First-principles data

According to PBE+D3(BJ), Ga4Se2STe3 (Cm) has an average distance from Se to its 3 nearest neighbors of 2.658 Å and an average distance from S to its 3 nearest neighbors of 2.418 Å.
At the r2SCAN+D3(BJ) level, Sb3GaSeS3Te2 (Cm) shows an average distance from Se to its 3 nearest neighbors of 2.688 Å and an average distance from S to its 3 nearest neighbors of 2.695 Å.
According to DFT-r2SCAN, Zr4Se3S5 (P1) has an average distance from Se to its 3 nearest neighbors of 2.713 Å.
At the PBE+D3(BJ) level, Sn2SSe3 (P2/m) shows an average distance from Se to its 3 nearest neighbors of 2.719 Å.
According to DFT-r2SCAN, WSnTe2Se2 (P-1) has an average distance from Se to its 3 nearest neighbors of 2.679 Å.
At the PBE+D3(BJ) level, Ga4SeS2Te3 (Cm) shows an average distance from Se to its 3 nearest neighbors of 2.516 Å and an average distance from S to its 3 nearest neighbors of 2.562 Å.
According to rVV10, Ge4STe2Se (Pm) has an average distance from Se to its 3 nearest neighbors of 2.640 Å and an average distance from Te to its 3 nearest neighbors of 2.821 Å.
According to DFT-PBE, Hf3P2SeS2 (Amm2) has an average distance from Se to its 3 nearest neighbors of 2.604 Å.
According to DFT (LDA), In8SeS5 (P2/m) has an average distance from Se to its 3 nearest neighbors of 2.698 Å and an average distance from S to its 3 nearest neighbors of 2.584 Å.
According to DFT-PBE, Sn4S5TeSe2 (Cm) has an average distance from Se to its 3 nearest neighbors of 2.755 Å and an average distance from Te to its 3 nearest neighbors of 2.924 Å.
According to DFT-r2SCAN, Bi2SeSI2 (Pmc21) has an average distance from Se to its 3 nearest neighbors of 2.815 Å.